First-principles data

| crystal | symmetry | case | functional | remark | hole mass (harmonic mean over directions) [m_e] |
|---|---|---|---|---|---|
| As₂O₅ | Fdd2 | +1.2% biaxial strain in the (100) plane | DFT-LDA | doubtful | 2.288 |